DFT results

Y2O2(O2) (C2/m) by DFT-r2SCAN → electronic permittivity by r2SCAN 3.90
triclinic AlCu8Ga7O16 (P1) by DFT-r2SCAN → electronic permittivity by r2SCAN 5.91
monoclinic AgHfRbTe3 (P2_1/m) by DFT-r2SCAN → electronic permittivity by r2SCAN 8.42
monoclinic indium(III) chloride (C2/m) by DFT-r2SCAN → electronic permittivity by r2SCAN 2.99
triclinic CaGe2O5 by DFT-r2SCAN → electronic permittivity by r2SCAN 3.54
Lu2ZrO5 (C2/c) by DFT-r2SCAN → electronic permittivity by r2SCAN 4.07
triclinic AlGa2InO6 (P-1) by DFT-r2SCAN → electronic permittivity by r2SCAN 3.63
orthorhombic AgIn3Sb2Te2 (Cmm2) by DFT-r2SCAN → electronic permittivity by r2SCAN 14.07
tetragonal O4Sn2Ti (P4_2/mbc) by DFT-r2SCAN → electronic permittivity by r2SCAN 6.58
monoclinic Ag2GeHgS3Se (Cm) by DFT-r2SCAN → electronic permittivity by r2SCAN 8.50
tetragonal InKTe2 (I4/mcm) by DFT-r2SCAN → electronic permittivity by r2SCAN 6.87
Ga2AlAsTe3 (Cm) by DFT-r2SCAN → electronic permittivity by r2SCAN 9.68